Computed values

Crystal	Case	Functional	Remark	Energy required for desorption of the etch product [eV]
surface-chlorinated monoclinic HfO2(-111) (Cl coverage: 9.2 atoms/nm²)	reaction Hf(OCH3)* + 3 Cl* → Hf vacancy + HfCl3(OCH3)(g) at a top Hf atom (originally bonded to 4 O and 3 Cl), in-plane supercell area: 1.31 nm2	RPBE//r2SCAN+rVV10	not checked against measurements; includes the strain of a crowded layer; may include a rearrangement of the surface	-2.13
5-coordinate surface site on α-AlF3(01-12)	reaction Al(C2H5)3* → Al vacancy + Al(C2H5)3(g) at a top Al atom (originally bonded to 5 F), in-plane supercell area: 1.92 nm2	RPBE//r2SCAN+rVV10	not checked against measurements; a state may be metastable	1.00
surface-fluorinated α-Al2O3(0001), 10.2 F nm⁻²	reaction AlH2* + F* → Al vacancy + AlH2F(g) at a top Al atom (originally bonded to 3 F and 3 O), 1.37 nm² supercell with the surface rebuilt	r2SCAN+rVV10	not checked against measurements; a state may be metastable; the starting site has a lower form; the surface has many rebuilt forms, and lower ones may exist	3.40
β-ZrF4 (100) surface	reaction Zr(hfac)2* + 2 F* → Zr vacancy + ZrF2(hfac)2(g) at a top Zr atom (originally bonded to 6 F), in-plane supercell area: 1.54 nm2	rev-vdW-DF2//r2SCAN+rVV10	not checked against measurements; crowded by its periodic images	2.39